With PBE, we obtain for an atomically thin sheet of ZnIn2S4 (+2.4% in-plane biaxial strain) a mean NN distance of 2.465 Å, a separation of the outermost nuclei along the surface normal of 9.394 Å, a d_min(Zn–first shell) of 2.327 Å and a maximum first-shell bond length around zinc of 2.327 Å.
With SevenNet-0 (machine-learned potential), we obtain for Ni3Ag3Sn2 (Pmm2) (-0.5% biaxial strain in the (010) plane) a cell volume per atom of 16.1 Å3/atom.
Calculations on Ga2Al3 (C2/m) (-3.6% biaxial strain in the (001) plane) with PBE yield a maximum first-shell bond length around gallium of 3.063 Å and a lattice strain perpendicular to the (001) planes of 6.026 %.
Calculations on rhombohedral Y2In3N5 (R-3m) with PBEsol yield a density ρ of 7.456 g/cc, a mean NN distance of 2.361 Å, a cell parameter a of 3.382 Å, a unit-cell edge length c of 39.95 Å and an average In-site bond length (6 nearest neighbors) of 2.359 Å.